[PET-MAD-S 1.6 (machine-learned potential)] In2TaTi3C2 (P3m1) (remark: without LO-TO splitting): highest-frequency Γ mode without LO–TO splitting = 629 cm-1
[DFT (PBEsol)] Cu3S2Se (R3m) (remark: without LO-TO splitting): highest-frequency Γ mode without LO–TO splitting = 334 cm-1